First-principles data

compound; system; functional; remark; result
otherwise clean GaSb(110) surface; "reaction H2(g) + Cl* → H* + HCl(g) (exchange with a surface group; the molecule's H atom bonds to the surface group's Cl atom, and the rest of the molecule stays on the surface) at a surface Ga atom, neighbouring Sb atom carrying H, lateral cell area 1.58 nm²"; HSE06-D3(BJ)//r²SCAN+rVV10; not checked against measurements; "activation energy from the adsorbed state 0.94 eV; ETS relative to separated reactants 0.81 eV; barrier for the back reaction of the adsorbed products 0.23 eV; maximum uphill energy along the full pathway through desorption, from any state to any later one 1.28 eV"
bare (0001) surface of hexagonal La2O3; etch step CH3F(g) → CH3 (on 1 O) + F (on 3 La), with the surface's La-O formed (CH3F breaking its C-F bond), cell area 1.20 nm²; RPBE//r²SCAN+rVV10; not checked against measurements; "activation energy from the adsorbed state 2.08 eV; TS energy relative to isolated reactants 2.09 eV; reverse barrier 2.91 eV"
(OH + H)/Si0.5Ge0.5(100) (one Si–OH and one Ge–H per dimer, alternate sides of the row); etch step (*Ge)2(*GeH)Si(OH) + HF(g) + HF(g) → (*Ge)2(*GeH)SiF + HF(g) + H2O(g) (HF replacing OH, with a second HF as the proton's relay), Si site, starting coordination 1 O (1.66 Å) + 3 Ge (2.39, 2.39, 2.46 Å), rupture of the 1.66 Å bond, lateral cell area 1.22 nm²; rev-vdW-DF2//r²SCAN+rVV10; "r2SCAN+rVV10 missed its lab check on barriers; one random arrangement of the alloy"; "activation energy from the adsorbed state 0.93 eV; largest forward energy span between any two states of the reaction profile, including desorption 0.99 eV"
hydroxylated α-Al2O3(0001) with 15.3 bridging OH per nm²; reaction O-H* + SnMe(NMe2)3 → O-SnMe(NMe2)2* + HNMe2 (first ligand exchange), cell area 1.37 nm²; rev-vdW-DF2//r²SCAN+rVV10; r2SCAN+rVV10 missed its lab check on barriers; "activation energy from the adsorbed state 0.70 eV; TS energy relative to isolated reactants -0.36 eV; transition-state energy relative to the adsorbed products 0.02 eV"
β-Si3N4(0001) with 6.0 F and 6.0 NH per nm²; etch step (*N)2(*NH)SiF + HF(g) + NH3(g) → (*N)(*NH)SiF2 + *NH + NH3(g) (HF breaking the Si-N back bond (to *N), with NH3 as the proton's relay), 1.50 nm² cell; HSE06-D3(BJ)//r²SCAN+rVV10 with a ωB97M-V cluster correction; r2SCAN+rVV10 missed its lab check on barriers; "activation energy from the adsorbed state 1.22 eV; TS energy relative to isolated reactants 0.17 eV"
α-cristobalite SiO2(101) with 4.9 single silanols per nm²; reaction O-H* + GeCl4 + pyridine → O-GeCl3* + pyridine·HCl (first ligand exchange), 1.63 nm² cell; HSE06-D3(BJ)//r²SCAN+rVV10 with a ωB97M-V cluster correction; r2SCAN+rVV10 missed its lab check on barriers; "activation energy from the adsorbed state 0.49 eV; TS energy relative to isolated reactants -0.88 eV; reverse energy barrier starting from an intermediate 0.93 eV; maximum rise in energy from any state to a later one on the full reaction and desorption profile 1.48 eV"
Cl-terminated Ge(001)-(2×1) except at the reaction site; reaction I* + H* → HI(g) (recombinative desorption) at the two atoms of one dimer (Ge-I and Ge-H), 2.56 nm² supercell; rev-vdW-DF2//r²SCAN+rVV10; "r2SCAN+rVV10 missed its lab check on barriers; the saddle covers only part of the step"; "activation energy barrier (Ea) 1.19 eV; barrier for the back reaction of the adsorbed products 0.26 eV; maximum uphill energy along the full pathway through desorption, from any state to any later one 1.83 eV"
H-covered InN(0001); "reaction SiH2Cl2(g) + H* → SiH2Cl* + HCl(g) (exchange with a surface group; the molecule's Cl atom bonds to the surface group's H atom, and the rest of the molecule stays on the surface) at a surface In atom, H on three top atoms in four, 1.30 nm² cell"; HSE06-D3(BJ)//r²SCAN+rVV10; "not checked against measurements; other bonds change too"; "activation barrier from an intermediate 1.37 eV; ETS relative to separated reactants -0.04 eV; Eb,rev from an intermediate state 0.96 eV; maximum uphill energy along the full pathway through desorption, from any state to any later one 1.71 eV"
bare Si(100)-p(2×2), buckled-dimer reconstruction; "reaction SiCl3* → SiCl2* + Cl* (further dissociation; following Si2Cl6 → SiCl3* + SiCl3*; the grafted Si is bonded to one Si of the surface; SiCl3 = trichlorosilyl), 1.18 nm² supercell"; RPBE//r²SCAN+rVV10; "not checked against measurements; the path was followed in a higher electronic state"; "activation energy barrier (Ea) 0.73 eV; reverse barrier 1.10 eV"
LiF(100) slab; ligand transfer F* + SiHCl3 → Cl* + SiHFCl2, which hands Cl to a top Li atom (originally bonded to 5 F), 1.18 nm² supercell; ωB97M-V//r²SCAN+rVV10; "r2SCAN+rVV10 missed its lab check on barriers; the saddle may be that of another motion"; "activation energy from the adsorbed state 0.82 eV; transition state energy with respect to the separated reactants 0.45 eV; ETS − E_products(ads) 1.11 eV; effective activation energy Ea,eff (largest uphill climb from any state to a later one, desorption included) 0.82 eV"
Si-rich a-SiN:H with 13 at.% H (Si52N56H16 model); reaction Si-H + HCl → Si-Cl + H2 of one molecule with one Si-H bond, at the bond with the lowest-energy activated complex found; PBE0-D3(BJ) on r²SCAN+rVV10 geometries; "barely checked against measurements; the glass is a bond-switching model; probably about 0.2 eV too low, to judge by coupled cluster on molecules; the molecule may have easier ways to react"; reaction barrier measured from the molecule's most stable state beside the bond 0.59 eV
OH-terminated amorphous InGaZnO4 (6.9 OH/nm²); "reaction O-In(acac)2* + H2O → O-In(OH)(acac)* + Hacac (co-reactant's ligand exchange; following O-H* + In(acac)3 → O-In(acac)2* + Hacac; the grafted In is bonded to two O of the surface), 1.16 nm² supercell"; rev-vdW-DF2//r²SCAN+rVV10; "r2SCAN+rVV10 missed its lab check on barriers; a higher saddle may lie on the way; one patch of a glass that a learned potential made"; "highest minimum-to-saddle barrier 1.09 eV; ETS relative to separated reactants 0.19 eV"
bare m-ZrO2(001); "etch step *OH + *OH → *O + H2O(g) (H2O forming from OH and a neighbouring OH; once the site has reacted with 2 HF), cell area 1.07 nm²"; r²SCAN+rVV10; "not checked against measurements; the initial surface may have a lower form; the surface is metastable, as it has a lower form"; "activation energy barrier 1.04 eV; transition-state energy relative to the adsorbed products 0.05 eV"
otherwise H-covered Si0.75Ge0.25(001)-2×1; reaction Ge2H6(g) → GeH3* + GeH3* (dissociative adsorption) at the two atoms of one dimer (bare Si and bare Si), 2.41 nm² cell; HSE06-D3(BJ)//r²SCAN+rVV10; "r2SCAN+rVV10 missed its lab check on barriers; a lower path may exist; a structure isn't fully relaxed; one random arrangement of the alloy"; "activation energy from the adsorbed state 0.91 eV; ETS relative to separated reactants 0.21 eV; overall reaction barrier, maximum energy rise from any state to a subsequent state 0.91 eV"
otherwise clean InSb(110); reaction Cl* + H* → HCl(g) (recombinative desorption) at two bonded surface atoms (In-Cl and Sb-H), 1.80 nm² cell; ωB97M-V//r²SCAN+rVV10; r2SCAN+rVV10 missed its lab check on barriers; "activation energy barrier (Ea) 1.47 eV; barrier for the back reaction of the adsorbed products 0.84 eV"
non-crystalline Hf2Si2O5N2; reaction Si-O + HCl → Si-Cl + H-O of one molecule with one Si-O bond, at one 1.6 Å bond picked for a low transition state and for a low product, with the attacked Si bonded to 3 O and 1 N, and the leaving O to 1 Si and 1 Hf at an angle of 137° to the bond; r²SCAN+rVV10; "barely checked against measurements; a learned potential made the glass; probably about 0.2 eV too low, to judge by coupled cluster on molecules; the search is unsure in glasses with a metal; includes the molecule's move from another atom, where it may react more easily; the attacked bond doesn't fully break; a higher saddle may lie on the way"; reaction barrier measured from the molecule's most stable state beside the bond 0.39 eV
clean GaP(110); "reaction GaCl3(g) → GaCl2* + Cl* (dissociative adsorption; GaCl2 goes to the P atom and Cl to the Ga atom) at two bonded surface atoms (bare Ga and bare P), 1.25 nm² cell"; RPBE//r²SCAN+rVV10; r2SCAN+rVV10 missed its lab check on barriers; "activation energy from the adsorbed state 0.61 eV; TS energy relative to isolated reactants -0.51 eV; reverse barrier -0.08 eV; effective barrier (largest climb from any state to a later one along the reaction path) 0.69 eV"
(100) ScF3 at the fivefold site; ligand transfer F* + SiCl(CH3)3 → Cl* + SiF(CH3)3, which hands Cl to a top Sc atom (originally bonded to 5 F), 1.62 nm² supercell; RPBE//r²SCAN+rVV10; r2SCAN+rVV10 missed its lab check on barriers; "activation energy from the adsorbed state 1.24 eV; transition state energy with respect to the separated reactants 1.22 eV; ETS − E_products(ads) 1.20 eV"
β-ZrF4(100) + 1 ZrF4 unit; "ligand transfer F* + SiCl4 → Cl* + SiFCl3, which hands Cl to the added Zr atom (originally bonded to 6 F; already with 2 Cl in place of as many F), 1.54 nm² supercell"; ωB97M-V//r²SCAN+rVV10; r2SCAN+rVV10 missed its lab check on barriers; "activation energy from the adsorbed state 0.79 eV; transition state energy with respect to the separated reactants 0.15 eV; ETS − E_products(ads) 0.28 eV"
hydroxylated rutile SnO2(110) with 4.7 terminal OH and 4.7 μ-OH per nm²; "reaction O-GaCl2* + H2O → O-GaCl(OH)* + HCl (co-reactant's ligand exchange; following O-H* + GaCl3 → O-GaCl2* + HCl; the grafted Ga is bonded to one O and one OH of the surface), 1.29 nm² supercell"; HSE06-D3(BJ)//r²SCAN+rVV10; "r2SCAN+rVV10 missed its lab check on barriers; sensitive to the slab's thickness"; "activation energy from the adsorbed state 1.05 eV; ETS relative to separated reactants 0.27 eV; barrier for the back reaction of the adsorbed products 0.07 eV; maximum uphill energy along the full pathway through desorption, from any state to any later one 1.23 eV"
hydrogen-covered AlN(000-1); reaction NH2(g) + H* → NH3(g) (abstraction by a radical) at a surface N atom, 0.75 ML H (per top-layer atom), cell area 1.00 nm²; r²SCAN+rVV10; "this method missed its lab check on barriers; the barrier may be largely the molecule's release from another site"; "activation energy from the adsorbed state 0.48 eV; TS energy relative to isolated reactants -0.09 eV; transition-state energy relative to the adsorbed products 0.44 eV"
adsorbate-free Al(111); reaction H2O → OH* + H* (dissociative adsorption), 1.10 nm² supercell; r²SCAN+rVV10; this method missed its lab check on barriers; "activation energy from the adsorbed state 0.69 eV; ETS relative to separated reactants 0.27 eV; reverse barrier 0.88 eV"
non-crystalline Nb2O5; reaction Nb-O + CH3OH → Nb-OCH3 + H-O of one molecule with one Nb-O bond, for cleavage of one 3.39 Å bond selected for a low transition-state energy, where the attacked Nb has 5 O neighbors and the departing O has 2 Nb neighbors, with angles of 113° and 134° to the bond at that O; r²SCAN+rVV10; "barely checked against measurements; a learned potential made the glass; other bonds change too; probably about 0.2 eV too low, to judge by coupled cluster on molecules; the search is unsure in glasses with a metal; the attacked bond doesn't fully break"; reaction barrier measured from the molecule's most stable state beside the bond 0.28 eV
clean GaAs(110); "reaction AsH2C(CH3)3(g) → AsHC(CH3)3* + H* (dissociative adsorption; AsHC(CH3)3 goes to the Ga atom and H to the As atom) at two top atoms that face each other across a trough (bare Ga and bare As), 1.35 nm² cell"; ωB97M-V//r²SCAN+rVV10; r2SCAN+rVV10 missed its lab check on barriers; "activation energy from the adsorbed state 0.87 eV; ETS relative to separated reactants -0.17 eV; reverse barrier 0.34 eV"
non-crystalline Na2Si2O5; reaction Si-O + HF → Si-F + H-O of one molecule with one Si-O bond, attack on Si bonded to 4 O, cleaving one typical 1.67 Å bond to O that bridges 2 Si at 128°; r²SCAN on r²SCAN+rVV10 geometries; "barely checked against measurements; a learned potential made the glass; other bonds change too; probably about 0.2 eV too low, to judge by coupled cluster on molecules; the search is unsure in glasses with a metal; the highest of 2 saddles; includes the molecule's move from another atom, where it may react more easily"; reaction barrier measured from the molecule's most stable state beside the bond 1.67 eV
clean wurtzite ZnO(10-10) surface; "reaction TiCl3* → TiCl2* + Cl* (further dissociation; following TiCl4 → TiCl3* + Cl*; the grafted Ti is bonded to two O of the surface), 1.34 nm² supercell"; ωB97M-V//r²SCAN+rVV10; not checked against measurements; "activation energy barrier (Ea) 0.39 eV; reverse barrier 1.09 eV"
hydroxylated monoclinic HfO2(-111), with 2.3 terminal OH and 2.3 bridging OH per nm²; "reaction O-Mg(C5H5)* + H2O → O-Mg(OH)* + CpH (co-reactant's ligand exchange; following O-H* + MgCp2 → O-Mg(C5H5)* + CpH; the grafted Mg is bonded to two O and one OH of the surface), 1.31 nm² cell"; r²SCAN+rVV10; "this method missed its lab check on barriers; a higher saddle may lie on the way; the barrier may be largely the molecule's release from another site; the saddle covers only a later part of the step"; "activation energy from the adsorbed state 0.79 eV; TS energy relative to isolated reactants -0.66 eV; maximum rise in energy from any state to a later one on the full reaction and desorption profile 1.31 eV"
CuCl(110) slab; ligand transfer Cl* + CH3COOH → CH3COO* + HCl, which hands CH3COO to a top Cu atom (originally bonded to 3 Cl), 1.60 nm² supercell; RPBE//r²SCAN+rVV10; "r2SCAN+rVV10 missed its lab check on barriers; no saddle was found; the ligand ends on another atom; the product has a lower form; the whole slab distorted, so it may not be the real surface"; activation energy from the adsorbed state 0.97 eV
non-crystalline AlOF; ligand transfer F* + SiBr4 → Br* + SiFBr3, which hands Br to a top Al atom (originally bonded to 4 F and 2 O), 1.39 nm² supercell; RPBE//r²SCAN+rVV10; "r2SCAN+rVV10 missed its lab check on barriers; a lower path may exist; one site of one small amorphous model; the barrier may be largely the molecule's release from another site; the starting site has a lower form"; "activation energy from the adsorbed state 2.04 eV; transition state energy with respect to the separated reactants 2.16 eV; ETS − E_products(ads) 0.78 eV"
non-crystalline Al2SiO5; reaction Al-O + NH3 → Al-NH2 + H-O of one molecule with one Al-O bond, at the bond with the lowest-energy activated complex found; rev-vdW-DF2 on r²SCAN+rVV10 geometries; "barely checked against measurements; a learned potential made the glass; probably about 0.2 eV too low, to judge by coupled cluster on molecules; the search is unsure in glasses with a metal; the attacked bond doesn't fully break; includes the molecule's move from another atom, where it may react more easily"; reaction barrier measured from the molecule's most stable state beside the bond 1.40 eV
otherwise H-covered 3C-SiC(001)-2×1; reaction AlCl3(g) → AlCl2* + Cl* (dissociative adsorption) at the two atoms of one dimer (bare Si and bare Si), 1.52 nm² cell; rev-vdW-DF2//r²SCAN+rVV10; "r2SCAN+rVV10 missed its lab check on barriers; a higher saddle may lie on the way; the saddle covers only a later part of the step"; "Ea from the start of the path 0.03 eV; ETS relative to separated reactants -2.55 eV"
adsorbate-free Co(0001); etch step SF6(g) → F (on 3 Co) + SF5 (on 2 Co), where the SF5 is held only through its F, with no bond from its S to the surface (SF6 breaking its S-F bond), 0.84 nm² supercell; r²SCAN+rVV10; "not checked against measurements; a lower path may exist"; "activation energy from the adsorbed state 0.37 eV; transition state energy with respect to the separated reactants 0.09 eV; reverse barrier 2.76 eV; overall activation energy, taken as the largest climb from any state to a later one 0.37 eV"